First-principles data

formula & space group & system & theory & surface energy γ [J/m^2] \\
\hline
FeCu & #123 & (110) facet, 5.2 Å thick & EAM (force field) & 1.5 \\